Calculated properties

LAK on r2SCAN geometries predicts that a Zn atom (bonded to 5 O; 3.82 Å from the defect) at an O vacancy holding one H (charge +1; as H on metal; the missing O was bonded to 2 In, 1 Ga and 1 Zn; nearest metals Ga at 1.7 Å, In at 2.4 Å, Zn at 2.6 Å, In at 2.8 Å and Zn at 3.2 Å) in a-InGaZnO4 (remark: such values missed their lab check; a learned potential made the glass) has a ⁶⁷Zn quadrupolar coupling constant C_Q of 42.0 MHz.